Simulation summary

With r2SCAN meta-GGA, we obtain for OsSr2RbO5 (Immm, #71) an E_form of -2.21 eV per atom.
With r2SCAN+U, we obtain for FeCo3Li3O8 (C2/m, #12) a me* of 2.50 m_e.